- OH-terminated amorphous WO3 (4.1 groups/nm², a model for natively oxidized W) compared to OH-terminated amorphous SiO2 (4.1 groups/nm²), initial uptake of HfI4 with no inhibitor, precursor at 10 Pa: transition-state theory on rev-vdW-DF2//r2SCAN+rVV10 (no better than guessing on published processes) (remark: this method missed its lab check on sticking probabilities; first steps on ideal surfaces, not a film's selectivity; one patch of a glass that a learned potential made; the limits are for a further step that takes 1 s or no time; the reference surface relaxed to a lower form; the slab has a lower form; this approach missed its lab check on selectivity) lower limit of log10 of the uptake rate on oxidized W over that on SiO2 at 350 °C -1.2, log10 of the oxidized-W/SiO2 uptake rate ratio, upper limit, at 350 °C 0.1